First-principles data

revTPSS run on AlCdZn (P4mm) finished: near-Fermi-level density of states (DOS, window half-width ≈ 0.2 eV) = 0.285 states/eV per atom
PET-OMAD-S (machine-learned potential) run on YAlO3 (R-3), +1% biaxial strain in the (0001) plane finished: energy relative to the unstrained structure = 2.898 meV/atom, average in-plane stress (tensile positive) = 4.027 GPa